Compound & Symmetry & System & Functional & Remark & Result \\
\hline
silver selenate & Fddd & (001) facet, t_film = 9.4 Å & HISS & doubtful: it includes the strain energy of another functional's geometry & surface energy 0.3 J/m2 \\
Be2SrP2 & I4/mmm & - & LDA & doubtful: it includes the strain energy of another functional's geometry & formation energy -0.8 eV/atom \\
ZrAuGe2 & P4/nmm & Al substituting for Ge (next to 4 Ge and 4 Zr), 1 in 16 & GGA-PBEsol & - & density of states within about 0.4 eV of the Fermi level 0.447 states/eV per atom \\
HgSnS2 & P-3m1 & germanium incorporated on the tin sublattice, 1/9 substitution & LDA & - & calculated gap between filled and empty levels 0.000 eV \\
Ga2NiCa & Cmcm & (110) facet, t_film = 7.4 Å & SG4 & doubtful & density of states within about 0.2 eV of the Fermi level 0.424 states/eV per atom \\
rhodium & Fm-3m & substitutional nickel, 1/27 substitution & r²SCAN & - & substitution energy 0.3 eV \\
Ni2CoRu & P-6m2 & - & BEEF-vdW & - & magnetic moment 0.7 μB/atom \\
LaPd4Ge2 & P42/mnm & (001) surface, 7.9 Å film & r²SCAN & - & mean distance to the nearest neighbour 2.577 Å; distance between the film's outermost nuclei 6.106 Å; shortest distance between two atoms 2.486 Å \\
ScGe2TaO8 & I-4m2 & - & GGA-PBEsol & - & formation energy -2.5 eV/atom \\
Bi2In3Sr2 & C2/m & (110) facet, t_film = 9.5 Å & r²SCAN & doubtful: it includes the strain energy of another functional's geometry & surface energy 0.3 J/m2 \\
Ta2Co & I4/mcm & Si substituting for Co, 1 in 8 & HSE & - & density of states within about 0.4 eV of the Fermi level 0.635 states/eV per atom \\
SnHfGe2O8 & Pm & - & r²SCAN & - & lattice constant a 4.584 Å; lattice constant b 3.056 Å; lattice constant c 9.247 Å \\
Hf3TiN & Amm2 & - & HSE & - & calculated band gap 0.0 eV \\
CsClF2 & R-3m & iodine incorporated on the chlorine sublattice, 1/8 substitution & r²SCAN & - & substitution energy -1.0 eV \\
TaZr2Ge2 & P4/mbm & (100) facet, t_film = 6.9 Å & HSE & - & density of states within about 0.2 eV of the Fermi level 0.624 states/eV per atom \\
Mg3Y3Ir2Zn & P31m & La substituting for Y, 1 in 9 & r²SCAN & - & density of states within about 0.4 eV of the Fermi level 0.602 states/eV per atom \\
V3Nb3GeSi2 & P-62m & - & SevenNet-l3i5 (machine-learned potential) & - & formation energy -0.5 eV/atom \\
AgCu2MnSe4 & I-42m & Pb substituting for Ag, 1 in 4 & PBEsol+DMFT & - & largest lasting moment of a d shell in the paramagnet 3.465 μB; largest instantaneous moment of a d shell 3.686 μB \\
Al15Ga6Si2P19 & P1 & distant dopant pair & LDA & doubtful: it includes the strain energy of another functional's geometry & interaction energy of the pair (negative for attraction) -0.241 eV \\
Ag2CaSr2 & P4/mbm & europium incorporated on the strontium sublattice, 1/12 substitution & HSE & - & density of states within about 0.4 eV of the Fermi level 0.575 states/eV per atom; spin polarisation near the Fermi level 2.24 %; net spin moment of the cell 7.822 μB; largest spin moment on one atom 7.064 μB \\
Pt3Fe & P6_3/mmc & neutral vacant iron site, 24-atom host supercell & vdW-DF2 & - & density of states within about 0.4 eV of the Fermi level 1.088 states/eV per atom; spin polarisation near the Fermi level -23.34 %; net spin moment of the cell 20.69 μB; largest spin moment on one atom 3.041 μB \\
WV2 & Fd-3m & neutral vacant vanadium site, 24-atom supercell, W-rich conditions & HSE & doubtful: it includes the strain energy of another functional's geometry & formation energy 3.2 eV \\
GaCsH4 & Pnma & tin incorporated on the gallium sublattice, doped with 25% tin & HSE & - & calculated widest gap near the Fermi level 1.293 eV; calculated gap between filled and empty levels 0.000 eV \\
TiZrSe4 & P2/m & silver incorporated on the zirconium sublattice, 1/4 substitution & LDA & - & density of states within about 0.4 eV of the Fermi level 0.349 states/eV per atom \\